crystal, space group, case, theory, remark, formation energy per atom [eV atom⁻¹]
ordered ZrSe1.5Te0.5, C2/m, "atomically thin sheet, 1 layer", MS-B86bl, doubtful: it includes the strain energy of another functional's geometry, -1.3